Computed values

B3LYP-D4/C-PCM with 12 explicit outer waters predicts that aqueous [Al(C4H5NO4)(H2O)3]⁺ (octahedral, singlet, ligand bound by 1 amine N and 2 carboxyl O; ligand, in any protonation state: iminodiacetate) has an average Al–O(carboxyl) bond length of 1.867 Å, an average Al–N(amine) bond length of 2.034 Å, an average Al–OH₂ bond length of 1.921 Å, a no. of H-bonds donated to outer H₂O of 7 and a number of H-bonds accepted from outer-shell waters of 3.

B3LYP-D4/C-PCM with 12 explicit outer waters predicts that Al(C2O4)2(H2O)2⁻ (aq) (octahedral, singlet, ligand bound by 4 carboxyl O; ligand, in any protonation state: oxalate) has an average Al–O(carboxyl) bond length of 1.894 Å, an average Al–OH₂ bond length of 1.926 Å, a no. of H-bonds donated to outer H₂O of 4 and a number of H-bonds accepted from outer-shell waters of 7.